Calculations on NdMn$_4$Al$_8$ (I4/mmm) with r²SCAN yield an E$_{form}$ of -0.35 eV atom⁻¹.

With r2SCAN+rVV10, we obtain for K$_3$Li$_3$MgI$_8$ (R$\bar{3}$m) a Bader volume averaged over K sites of 22.3 Å³, a Bader volume averaged over Li sites of 4.4 Å³, a Bader volume averaged over Mg sites of 6.8 Å³ and a Bader volume averaged over I sites of 53.6 Å³.

With r²SCAN, we obtain for Sr$_9$In$_3$O$_2$ (P$\bar{3}$m1) an electron count per formula unit in the interstitial region of 0.51.

With r2SCAN+U, we obtain for Cr$_4$OF$_{11}$ (P1) an effective electron mass at 18° to the b* axis of 20 m0.

With r²SCAN, we obtain for MgCoP (Pnma) a Co–P nearest-neighbor distance of 2.25 Å and a Mg–P nearest-neighbor distance of 2.63 Å.

With r²SCAN, we obtain for Ca6PS4 (Cmcm) a relative change in magnetic moment per unit volumetric strain, (dM/M)/(dV/V) of 0.10 and a bulk modulus (K) of 52.4 GPa.

Calculations on Ti$_5$FeSb$_3$ (P6$_3$/mcm) with r²SCAN yield a product of resistivity and electron mean free path along the least favourable axis of 32.2 ×10⁻¹⁶ Ω m² and a charge-current spin polarization P$_j$ of 21 %.

Calculations on Ni$_6$ZnSn (P$\bar{6}$m2) with r²SCAN yield an E$_{form}$ of -0.10 eV atom⁻¹.

With r²SCAN, we obtain for Y6Al2ON (Fm-3m) a volume of 21.3 Å3/atom.

With r²SCAN, we obtain for Ca2IrPtSn4 (Amm2) an E$_{form}$ of -0.70 eV atom⁻¹.

Calculations on Li$_5$CrCl$_8$ (Cmmm) with r2SCAN+U yield a net magnetization of 0.21 μB per atom.

With r²SCAN, we obtain for SrMg$_6$Ga$_2$ (P4/mmm) a hyperbolic bandwidth of 0.00 eV and an absorptive part ε$_2$ of the interband dielectric function averaged from 800 to 2500 nm of 44.